First-principles data

PBEsol+SOC run on tetragonal Al3IrFe2 [#123] finished: net magnetization = 0.19 μ_B/atom
r²SCAN run on tetragonal Cu3Ni4 [#139], ε_biax = +0.75% in the (001) plane finished: out-of-plane strain ε⊥ for the (001) orientation = -0.999 %
r²SCAN run on InGa2AlSb4 [P-42m] finished: E_form = -0.22 eV atom⁻¹
BEEF-vdW run on Li2HgSiS3Se [Cm] finished: calculated bandgap energy = 1.48 eV
r²SCAN run on cubic GaRu3C [#221] finished: bulk modulus B0 = 269 GPa
vdW-DF2 run on Ba2Sr4N3H3 [C2/m], +1.5% biaxial strain in the (010) plane, other dimensions held finished: electron effective mass m* = 0.59 m₀
HSE06+D3 run on cubic SiCl4 [#217], under an applied pressure of 0.5 GPa finished: mean atomic volume = 32.7 Å³/atom
r²SCAN run on monoclinic Sr4AsBr5 [#12] finished: electron effective mass m* = 0.51 m₀
HSE run on CsCl-type BaO [#221] finished: calculated bandgap energy = 3.17 eV [experimental value: BaO (rocksalt, Fm-3m): band gap 4.0 eV]
PBEsol+D3 run on hexagonal BeRbSb [#194] finished: mean atomic volume = 28.4 Å³/atom
OFR2 run on tetragonal CoPd2Ni [#139] finished: density of states N(E) averaged over approximately EF ± 0.2 eV = 1.184 states/eV per atom, Fermi-surface average of vF = 2.880 10⁵ m/s, spin polarisation of the electronic states near the Fermi level = -71.38 %, largest on-site spin moment = 1.965 μ_B
GGA-PBEsol run on tetragonal BiRu2BaP [#107] finished: mean atomic volume = 22.4 Å³/atom
SevenNet-l3i5 (machine-learned potential) run on La2Zr2S7 [Fd-3m] (remark: without LO-TO splitting) finished: maximum zone-center phonon frequency (no LO-TO splitting) = 386 1/cm
r²SCAN run on monoclinic ScInSe2 [#12] finished: density of states N(E) averaged over approximately EF ± 0.4 eV = 0.076 states/eV per atom
PET-OMat-S (machine-learned potential) run on rhombohedral LiSbSe2 [#166] finished: VRH shear modulus G = 22.19 GPa, E_Hill = 55.94 GPa, C11 = 77.99 GPa, C12 = 26.81 GPa, C13 = 21.71 GPa, C33 = 58.51 GPa
GGA-PBEsol run on thortveitite-type Sc2Ge2O7 [C2/m] (remark: doubtful) finished: harmonic mean of the directional hole effective masses = 2.453 m₀